Calculated properties

Task: estimate the r2SCAN+rVV10 result for Ba2YInS5 in Cmc21 (at 600 K).
Answer: κL,a 1.9 W/(m K), κL along b 0.66 W/(m K) and lattice thermal conductivity κl in the c direction 0.91 W/(m K)